{"compound": "In2Al", "space_group": "C2/c", "method": "PBEsol", "volume [A^3/atom]": 23.0}
{"compound": "CoCdOS", "space_group": "P4/nmm", "method": "r2SCAN", "remark": "doubtful", "volume [A^3/atom]": 16.0}
{"compound": "Zn4HfSn3O12", "space_group": "P-1", "method": "PBEsol", "volume [A^3/atom]": 11.1}
{"compound": "Rh2Cs2Se3S", "space_group": "Cm", "method": "MACE-MPA-0 (machine-learned potential)", "volume [A^3/atom]": 25.4}
{"compound": "scandium iron selenide (Sc6FeSe2)", "space_group": "P-62m", "method": "PBEsol", "volume [A^3/atom]": 18.8}
{"compound": "Zn3CdSTe3", "space_group": "Pmm2", "method": "SevenNet-0 (machine-learned potential)", "volume [A^3/atom]": 28.6}
{"compound": "intermetallic Pt5Pd4", "space_group": "Immm", "method": "PET-MAD-S 1.6 (machine-learned potential)", "volume [A^3/atom]": 15.2}
{"compound": "intermetallic Ba6Sr8Ca", "space_group": "R-3", "method": "r2SCAN", "volume [A^3/atom]": 59.7}
{"compound": "barium lanthanum palladium phosphide (BaLaPd2P2)", "space_group": "P-3m1", "method": "MACE-MPA-0 (machine-learned potential)", "volume [A^3/atom]": 22.9}
{"compound": "CsAuS", "space_group": "Cmcm", "method": "PBEsol", "volume [A^3/atom]": 32.5}
{"compound": "titanium copper antimonide (TiCuSb)", "space_group": "I4/mmm", "method": "PET-MAD-S 1.6 (machine-learned potential)", "volume [A^3/atom]": 17.1}
{"compound": "Ga5PAs3Sb", "space_group": "R3m", "method": "PET-OMat-S (machine-learned potential)", "volume [A^3/atom]": 24.4}
{"compound": "niobium sulfide (Nb3S4)", "space_group": "P-3m1", "method": "r2SCAN+D3(BJ)", "volume [A^3/atom]": 16.9}
{"compound": "intermetallic Sr3Au4Cu2", "space_group": "C2/m", "method": "r2SCAN+D3(BJ)-ATM+SOC", "volume [A^3/atom]": 23.8}
{"compound": "ScAgSe2", "space_group": "P-3m1", "method": "PBEsol", "volume [A^3/atom]": 20.8}
{"compound": "intermetallic CaPb3Ag4Bi4", "space_group": "Cm", "method": "PBEsol", "volume [A^3/atom]": 26.6}